copper gallium oxide [#156]; revPBE (remark: doubtful: the average over energy may be far from the value at the Fermi level itself, and can even change the other way); density of states within about 0.2 eV of the Fermi level 0.446 states/eV per atom
antifluorite potassium telluride, +1% equibiaxial strain in (110), other strain components zero; DFT-PBE; energy relative to the unstrained cell 0.852 meV/atom; mean in-plane stress, positive in tension 0.290 GPa
In2AlPAs2 [#119]; DFT (LDA); energy of formation -0.30 eV/atom
KMn2Nb3O10 [#123]; DFT-r2SCAN; largest spin moment on one atom 4.620 μB
Ni4Nb4Ge7 [I4/mmm]; DFT-PBE; volume 14.6 Å³/atom
ordered AlP0.75As0.25 [#38]; GFN1-xTB (tight binding); shear modulus (Hill average) 35.65 GPa; Young's modulus (Hill average) 91.40 GPa; Poisson's ratio (Hill average) 0.282; Vickers hardness (empirical estimate) 5.383 GPa; longitudinal speed of sound in a polycrystal 6.628 km/s; transverse speed of sound in a polycrystal 3.652 km/s
InAlN2 [P4/mmm]; DFT-PBEsol; density 6.597 g/cm³; mean distance to the nearest neighbour 2.202 Å; lattice constant a 3.115 Å; lattice constant c 4.406 Å; mean distance from the In site to its 6 nearest neighbours 2.203 Å
LiAgGeO3 [Pmm2], +1% uniaxial strain along [001]; DFT-PBE; lattice constant a 3.080 Å; lattice constant b 10.65 Å; lattice constant c 5.161 Å; density 4.618 g/cm³; mean distance to the nearest neighbour 1.870 Å; shortest distance from Ag to its first shell of neighbours 2.241 Å